Calculated properties

r2SCAN+rVV10 gives PdK$_2$Se$_2$ (010) [Immm] (Se-terminated, with K$_2$Pd beneath, from the bulk band edges) an electron affinity of 4.28 eV. HSE06 gives the (010) surface of C16H26Cu2N4O12 [P-1] (ending in H over O (out of HO), 2 H, HO (out of H2O), 4 H (out of 6 H), C, HO (out of H2O) and H, from the bulk band edges) an electron affinity of 3.07 eV. r2SCAN+rVV10 gives Ba$_3$GeO (010) [Pnma] (terminated by half a plane of Ba, with BaGe beneath, from the bulk band edges) an electron affinity of 1.79 eV. r2SCAN gives Pt$_3$ZnO$_6$ (001) [Cmmm] (terminated by half a plane of Pt$_2$O$_2$, with ZnPtO$_4$ beneath, from the bulk band edges) an electron affinity of 5.62 eV. HSE06 gives C$_5$H$_{10}$N$_7$NaO$_2$ (011) [P$\bar{1}$] (terminated by H (out of NaC$_3$H$_2$N), with H (out of CH$_2$), H (out of HN), CO (out of CNO), N, H, N (out of CNO), N (out of HN), CH (out of CH$_2$), NaC$_3$HN (out of NaC$_3$H$_2$N) and HN beneath, from the bulk band edges) an electron affinity of 1.27 eV. r2SCAN+rVV10 predicts that GaInAg$_2$Te$_2$Se$_2$ (11$\bar{1}$) [C2] (Ag-terminated, with Se beneath, from the bulk band edges) has an electron affinity of 4.78 eV. r2SCAN predicts that RhSbO$_4$ (110) [I4$_1$md] (terminated by 2 O, with RhSb beneath, from the bulk band edges) has an electron affinity of 5.69 eV. HSE06 predicts that the (10-12) surface of CaZn2P2 [P-3m1] (ending in P over Zn, from the bulk band edges) has an electron affinity of 3.22 eV. HSE06 predicts that WRb$_2$Br$_6$ (20$\bar{1}$) [C2/m] (RbBr$_3$-terminated, with W beneath, from the bulk band edges) has an electron affinity of 4.56 eV. r2SCAN+rVV10 predicts that AlNa$_3$K$_6$Sb$_4$ (10$\bar{1}$0) [P6$_3$/mmc] (Na-terminated, with Al beneath, from the bulk band edges) has an electron affinity of 1.72 eV. HSE06 gives chalcopyrite SnBeAs$_2$ (101) (As-terminated, with Sn beneath, from the bulk band edges) an electron affinity of 3.47 eV. HSE06 gives TaAu$_3$Te$_4$ (100) [P$\bar{4}$3m] (terminated by half a plane of Au, with 2 Te beneath, from the bulk band edges) an electron affinity of 2.91 eV. r2SCAN predicts that SrLiN (100) [P4$_2$/mmc] (terminated by half a plane of Sr$_2$N, with Li$_2$N beneath, from the bulk band edges) has an electron affinity of 1.22 eV. r2SCAN+rVV10 gives vacancy-ordered double perovskite ZrRb$_2$Cl$_6$ (110) [Fm$\bar{3}$m] (terminated by half a plane of Cl, with Rb$_2$ZrCl$_2$ beneath, from the bulk band edges) an electron affinity of 3.70 eV. Experiment gives SiC (6H, P63mc) an electron affinity of 3.7 eV (300 K). r2SCAN predicts that the (11$\bar{2}$0) facet of moissanite-6H (SiC) (SiC-terminated, with SiC beneath, from the bulk band edges) has an electron affinity of 3.73 eV. HSE06 gives 2H-AlP (10$\bar{1}$0) (AlP-terminated, with AlP beneath, from the bulk band edges) an electron affinity of 3.46 eV. r2SCAN+rVV10 predicts that the (001) surface of Ba3Bi2Se6 [C2/m] (ending in Se over Ba, from the bulk band edges) has an electron affinity of 4.06 eV. r2SCAN+rVV10 predicts that Mg$_2$CaSb$_2$ (10$\bar{1}$1) [P$\bar{3}$m1] (Mg-terminated, with Sb beneath, from the bulk band edges) has an electron affinity of 2.71 eV. r2SCAN gives IrCaSr$_3$O$_6$ (10$\bar{1}$1) [R$\bar{3}$c] (O-terminated, with SrCa beneath, from the bulk band edges) an electron affinity of 2.37 eV. HSE06 predicts that Al$_2$MgCa$_2$Si$_3$O$_{12}$ (001) [P$\bar{1}$] (O-terminated, with O and O beneath, from the bulk band edges) has an electron affinity of 0.71 eV. HSE06 gives Sr$_2$B$_2$O$_5$ (100) [P2$_1$/c] (O-terminated, with Sr and O beneath, from the bulk band edges) an electron affinity of -0.34 eV. r2SCAN gives GaSr$_2$BaO$_4$F (100) [I4/mcm] (Sr-terminated, with 2 O beneath, from the bulk band edges) an electron affinity of -2.93 eV. r2SCAN predicts that SnMgF$_6$ (10$\bar{1}$4) [R$\bar{3}$] (terminated by half a plane of F, with half a plane of F and MgSnF$_2$ beneath, from the bulk band edges) has an electron affinity of 5.10 eV. r2SCAN predicts that CuGdO$_2$ (10$\bar{1}$1) [P6$_3$/mmc] (terminated by half a plane of Gd, with O beneath, from the bulk band edges) has an electron affinity of 0.52 eV.